First-principles data

Task: estimate the DFT-HSE06 result for Cr on Ga's site in zinc-blende GaAs (space group F-43m) (charge 0, spin 3/2, about C3v symmetry, nucleus: As with 4 Ga at 2.45 Å, 6.25 Å from the atom with the most spin, mean of 3 alike) (remark: the isotropic part lacks core polarization; in a test radical the isotropic part was over 25% off the all-electron value).
Answer: ⁷⁵As principal hyperfine coupling constant of smallest magnitude 4.37 MHz, ⁷⁵As principal hyperfine coupling constant of intermediate magnitude 5.42 MHz and ⁷⁵As hyperfine principal component Azz (largest in magnitude) 5.50 MHz